DFT results

At the HSE06 level, a native O interstitial (O$_{\mathrm{i}}$) in monoclinic hafnium(IV) oxide (M$_{tot}$ = 0 μ_B at q = +2, M$_{tot}$ = 1 μ_B at q = +1) (remark: a lower electronic state was found; such values missed their lab check) shows a relaxation energy (charge +2, from the geometry of charge +1) of 1.64 eV, a Huang Rhys factor (charge +2, from the geometry of charge +1) of 30, an effective phonon energy (charge +2, along the +2/+1 configuration coordinate) of 50 meV, a relaxation energy (charge +1, from the geometry of charge +2) of 4.00 eV, a Huang Rhys factor (charge +1, from the geometry of charge +2) of 140 and an effective phonon energy (charge +1, along the +2/+1 configuration coordinate) of 27 meV.